PbMgPF (space group P4/nmm)
functional: rev-vdW-DF2
elastic constant C33: 69.60 GPa
elastic constant C44: 5.13 GPa
Poisson's ratio (Hill average): 0.375
hole mass (harmonic mean over directions): 1.515 m_e